First-principles data

We ran HSE on FrRbK2Br4 (P2/m) and found that its formation energy per atom is -1.90 eV/atom.
We ran HSE on orthorhombic BaMg2O3 (Immm) and found that its formation energy per atom is -2.67 eV/atom.
We ran HSE on InGaAl3Sb5 (Imm2) and found that its formation energy per atom is -0.26 eV/atom.
We ran vdW-DF2 on orthorhombic CdHg2Zn2Se5 (Imm2) (remark: doubtful: it includes the strain energy of another functional's geometry) and found that its formation energy per atom is -0.46 eV/atom.
We ran LDA on HfTiS4 (Imma) and found that its formation energy per atom is -1.76 eV/atom.
When orthorhombic Sc6Ru4Ir (Imm2) is calculated with HSE, the formation energy per atom is -0.73 eV/atom.
We ran r²SCAN on SnGe2SeTe2 (Cm) (remark: doubtful: it includes the strain energy of another functional's geometry) and found that its formation energy per atom is -0.13 eV/atom.
We ran HSE on orthorhombic Pb5S3SeTe (Imm2) (remark: doubtful: it includes the strain energy of another functional's geometry) and found that its formation energy per atom is -0.53 eV/atom.
When orthorhombic K2MnI3Cl3 (Fmm2) is calculated with r²SCAN, the formation energy per atom is -1.41 eV/atom.
We ran MS2 on orthorhombic MgTa2Se2S2 (Pnnm) (remark: doubtful: it includes the strain energy of another functional's geometry) and found that its formation energy per atom is -1.10 eV/atom.
We ran r²SCAN+rVV10 on monoclinic NaO2Cl (C2/c) and found that its formation energy per atom is -0.79 eV/atom. In the lab, it shows a formation enthalpy of -72.65 kcal/mol (298 K).
When tetragonal TaNb2CrN2 (P4/nmm) is calculated with GGA-PBEsol, the formation energy per atom is -0.86 eV/atom.
When orthorhombic Ra2ZnBi2 (Ibam) is calculated with PET-MAD-S 1.6 (machine-learned potential), the formation energy per atom is -0.79 eV/atom.
We ran PET-MAD-S 1.6+D3(BJ) (machine-learned potential) on a 2D sheet of monoclinic W4MoS6Te4 (Cm) (thickness 1 layer) and found that its formation energy per atom is -0.56 eV/atom.
When cubic NbRhSb (F-43m) is calculated with HSE (remark: doubtful: it includes the strain energy of another functional's geometry), the formation energy per atom is -0.55 eV/atom.
When tetragonal La2Y6AgAu3 (I4mm) is calculated with MACE-MPA-0 (machine-learned potential), the formation energy per atom is -0.48 eV/atom.
We ran GGA-PBEsol on tetragonal Au3AgIn5 (I-4m2) and found that its formation energy per atom is -0.19 eV/atom.
When tetragonal Hf6Rh8NiPt (I4/mmm) is calculated with GGA-PBEsol, the formation energy per atom is -0.79 eV/atom.
We ran HSE on Pd3C (P6322) (remark: doubtful: it includes the strain energy of another functional's geometry) and found that its formation energy per atom is 0.09 eV/atom.
When La2Y2LuP5 (C2/m) is calculated with r²SCAN, the formation energy per atom is -1.80 eV/atom.
We ran HSE06+D3(BJ) on trigonal TaFeTe2 (P3m1) (remark: doubtful: it includes the strain energy of another functional's geometry) and found that its formation energy per atom is -0.10 eV/atom.
We ran GGA-PBEsol on triclinic SrCaRu2Pb4O12 (P-1) and found that its formation energy per atom is -1.51 eV/atom.
When trigonal RuCoAg2 (P-3m1) is calculated with SevenNet-l3i5 (machine-learned potential), the formation energy per atom is 0.38 eV/atom.
We ran MS1 on orthorhombic InAl4P4As (Imm2) (remark: doubtful: it includes the strain energy of another functional's geometry) and found that its formation energy per atom is -0.63 eV/atom.